Compound & Case & Theory & Remark & Final-state energy relative to the isolated neutral passivated site and gas-phase H$_{2}$O [eV] \\
\hline
silicon dangling bond backed by two Si and one Ge near the interface of HfO$_{2}$/SiO$_{2}$ on Si$_{0.75}$Ge$_{0.25}$(001) biaxially strained to Si & 0.4 Å into the Si0.75Ge0.25 from interface 1, the upper (001) face of Si0.75Ge0.25 against SiO2, total charge 0, reaction: Si-H + H2O → Si-OH + H2 & HSE06 & one path at one site in one model; the products have a lower arrangement; not checked against measurements & 0.09 \\